Calculated properties

Formula, System, Method, Remark, Result
"O-MoOCl3*-bearing amorphous SiO2 surface with 4.1 OH per nm², made by O-H* + MoOCl4 → O-MoOCl3* + HCl", "reaction MoOCl3* + H2 → MoHCl3(OH)*, at a gas pressure of 10 Pa, in a 1.45 nm² simulation cell", transition-state theory on rev-vdW-DF2//r²SCAN+rVV10, "not checked against measurements; one patch of a glass that a learned potential made; the product can fall back, so it assumes a further step that takes 1 s; the slab has a lower form; with estimated vibrations", "log10(r_net / s⁻¹) per site at 150 °C, competing reactions neglected -25.2; log10(r_net / s⁻¹) per site at 250 °C, competing reactions neglected -22.5; log10(r_net / s⁻¹) per site at 350 °C, competing reactions neglected -20.8; log10(r_net / s⁻¹) per site at 450 °C, competing reactions neglected -19.5"
Ru(0001) (clean surface), "reaction HfCl4 → HfCl3* + Cl* at a full inhibitor layer of acetic acid (bound by AcOH → C2H3O2* + ½ H2; 7.6 per nm²), less one molecule per cell,, at a gas pressure of 10 Pa, in a 1.57 nm² simulation cell", transition-state theory on r²SCAN+rVV10, "not checked against measurements; the inhibitors move aside, over an unknown barrier; the product can fall back, so it assumes a further step that takes 1 s; with estimated vibrations", "log10(r_net / s⁻¹) per site at 150 °C, competing reactions neglected 3.3; log10(r_net / s⁻¹) per site at 250 °C, competing reactions neglected 2.4; log10(r_net / s⁻¹) per site at 350 °C, competing reactions neglected 0.0"
"Cl/NH-terminated β-Si3N4(0001) (6.0 Cl nm⁻², 6.0 NH nm⁻²)", "reaction aniline → NHPh* + H* (by N-H scission, opening one of the surface's Si-N bonds), at a gas pressure of 10 Pa, in a 1.50 nm² simulation cell", transition-state theory on HSE06-D3(BJ)//r²SCAN+rVV10, "r2SCAN+rVV10 missed its lab check on sticking probabilities; a higher saddle may lie on the way; the product can fall back, so it assumes a further step that takes 1 s; with estimated vibrations", "log10(r_net / s⁻¹) per site at 150 °C, competing reactions neglected -30.0; log10(r_net / s⁻¹) per site at 250 °C, competing reactions neglected -24.8; log10(r_net / s⁻¹) per site at 350 °C, competing reactions neglected -22.8; log10(r_net / s⁻¹) per site at 450 °C, competing reactions neglected -21.6"
a-HfO2 slab with 6.7 surface OH per nm², "reaction [CH3O3S]* + Hf(NMe2)4 → NMe2* + [CH3O3S]Hf(NMe2)3* (Hf(NMe2)4 = tetrakis(dimethylamido)hafnium) at a full inhibitor layer of methanesulfonic acid (bound by MeSO3H + OH* → CH3SO3* + H2O; 4.2 per nm²), less one molecule per cell,, at a gas pressure of 10 Pa, in a 1.19 nm² simulation cell", transition-state theory on rev-vdW-DF2//r²SCAN+rVV10, "not checked against measurements; from a constrained structure, not a true saddle; in the adsorbed product the ligand only bridges to the surface; one patch of a glass that a learned potential made; the product can fall back, so it assumes a further step that takes 1 s; the reference layer relaxed to a lower form; with estimated vibrations", "log10(r_net / s⁻¹) per site at 150 °C, competing reactions neglected -19.0; log10(r_net / s⁻¹) per site at 250 °C, competing reactions neglected -19.3; log10(r_net / s⁻¹) per site at 350 °C, competing reactions neglected -19.6"
W(110) (clean surface), "reaction MoF6 → MoF5* + F* at a full inhibitor layer of trimethoxy(propyl)silane (bound by Si(nPr)(OMe)3 → SiC5H13O2* + CH2O* + ½ H2; 2.0 per nm²), at a gas pressure of 10 Pa, in a 1.48 nm² simulation cell", transition-state theory on r²SCAN+rVV10, "not checked against measurements; from a constrained structure, not a true saddle; the adsorbed precursor is ionized, so this holds only at about one per cell; the inhibitors move aside, over an unknown barrier; the product can fall back, so it assumes a further step that takes 1 s; with estimated vibrations", "log10(r_net / s⁻¹) per site at 250 °C, competing reactions neglected 4.2; log10(r_net / s⁻¹) per site at 400 °C, competing reactions neglected 3.7; log10(r_net / s⁻¹) per site at 550 °C, competing reactions neglected 2.9"
a-Al2O3 slab with 7.2 surface OH per nm², "reaction [C6H6N]* + Mo(MeCp)(CO)2(NO) → [C6H6N]Mo(MeCp)(CO)(NO)* + CO (Mo(MeCp)(CO)2(NO) = dicarbonyl(methylcyclopentadienyl)(nitrosyl)molybdenum) at a full inhibitor layer of aniline (bound by aniline + OH* → C6H6N* + H2O; 4.5 per nm²), less one molecule per cell,, at a gas pressure of 10 Pa, in a 1.11 nm² simulation cell", transition-state theory on r²SCAN+rVV10, not checked against measurements; an unconfirmed saddle; one patch of a glass that a learned potential made; the slab has a lower form; with estimated vibrations, "log10(r_net / s⁻¹) per site at 150 °C, competing reactions neglected -21.3; log10(r_net / s⁻¹) per site at 250 °C, competing reactions neglected -17.8; log10(r_net / s⁻¹) per site at 350 °C, competing reactions neglected -15.3"
bare TiN(100), "reaction Mo(PhEt)2 → Mo(PhEt)* + PhEt* (Mo(PhEt)2 = bis(ethylbenzene)molybdenum) at a full inhibitor layer of 3-hexyne (bound by hexyne → C6H9* + ½ H2; 2.8 per nm²), less one molecule per cell,, 1.78 nm² cell, gas at 10 Pa", transition-state theory on optB88-vdW//r²SCAN+rVV10, "not checked against measurements; a by-product's leaving isn't counted; a structure isn't fully relaxed; from a constrained structure, not a true saddle; other bonds change too; the inhibitors move aside, over an unknown barrier; with estimated vibrations", "log10(r_net / s⁻¹) per site at 150 °C, competing reactions neglected -7.7; log10(r_net / s⁻¹) per site at 250 °C, competing reactions neglected -6.6; log10(r_net / s⁻¹) per site at 350 °C, competing reactions neglected -5.8"
Mo(110) (clean surface), "reaction Mo(CO)6 → Mo(CO)5* + CO* at a full inhibitor layer of benzenethiol (bound by PhSH → C6H5* + S* + ½ H2; 2.0 per nm²), at a gas pressure of 10 Pa, in a 1.54 nm² simulation cell", transition-state theory on optB88-vdW//r²SCAN+rVV10, "not checked against measurements; the product can fall back, so it assumes a further step that takes 1 s; with estimated vibrations", "log10(r_net / s⁻¹) per site at 150 °C, competing reactions neglected -3.6; log10(r_net / s⁻¹) per site at 250 °C, competing reactions neglected -3.7; log10(r_net / s⁻¹) per site at 350 °C, competing reactions neglected -4.9"
Cu(111) (clean surface), "reaction [C6H13S]* + Hf(NMe2)4 → NMe2* + [C6H13S]Hf(NMe2)3 (Hf(NMe2)4 = tetrakis(dimethylamido)hafnium) at a full inhibitor layer of hexanethiol (bound by HexSH → C6H13S* + ½ H2; 6.1 per nm²), less one molecule per cell,, at a gas pressure of 10 Pa, in a 1.48 nm² simulation cell", transition-state theory on optB88-vdW//r²SCAN+rVV10, "not checked against measurements; from a constrained structure, not a true saddle; the final products' energy is unknown; with estimated vibrations", "log10(r_net / s⁻¹) per site at 150 °C, competing reactions neglected -67.2; log10(r_net / s⁻¹) per site at 250 °C, competing reactions neglected -55.4; log10(r_net / s⁻¹) per site at 350 °C, competing reactions neglected -47.3"
"Cu2O(100) model of the Cu native oxide, with 5.6 bridging OH sites per nm²", "reaction pyridine → C5H4N* + H* (by C-H scission), at a gas pressure of 10 Pa, in a 1.43 nm² simulation cell", transition-state theory on rev-vdW-DF2//r²SCAN+rVV10, "this method missed its lab check on sticking probabilities; a by-product's leaving isn't counted; the product can fall back, so it assumes a further step that takes 1 s", "log10(r_net / s⁻¹) per site at 150 °C, competing reactions neglected -10.3; log10(r_net / s⁻¹) per site at 250 °C, competing reactions neglected -9.6; log10(r_net / s⁻¹) per site at 350 °C, competing reactions neglected -9.9; log10(r_net / s⁻¹) per site at 450 °C, competing reactions neglected -10.2"